When MnFeCu2Te4 (P-42m) is calculated with hybrid DFT (HSE06) (remark: not the ground state; doubtful: it includes the strain energy of another functional's geometry), the energy of mixing from MnCu3Te4 and MnFe3Te4 in the P-43m structure is -114.1 meV/atom.